Simulation summary

Crystal; Space group; Functional; Remark; Net moment [μB/atom]
Lu3O4Cl; Cm, No. 8; hybrid DFT (HSE06); -; 0.00
CrAl2O4; Imma, No. 74; r2SCAN+U+rVV10; -; 0.00
Ga2MnKAs; P4/nmm, No. 129; DFT-PBE; -; 0.00
LuHf4N5; R-3m; DFT (r2SCAN); -; 0.00
Na4TiS4; I-42m; r2SCANh; -; 0.00
BaPH; P21/m, No. 11; r2SCAN+rVV10; -; 0.00
Si4Sb; R-3m, No. 166; r2SCAN+rVV10; -; 0.00
Ca7As3; P63mc, No. 186; DFT-PBE; -; 0.30
scandium(III) iodide (ScI3); R-3, No. 148; r2SCAN+rVV10; -; 0.00
ErTl3; Pm-3m; DFT-PBE; 4f moments left out; 0.00
Na2Rh2F13; P1; DFT (r2SCAN); -; 0.05
W2Te3S; R3m, No. 160; r2SCAN+rVV10; -; 0.00